Computed values

formula; symmetry; functional; lattice constant a [angstrom]; length of lattice vector c [angstrom]
In3Ga3P2As4; P3m1; r2SCAN; 4.103; 20.33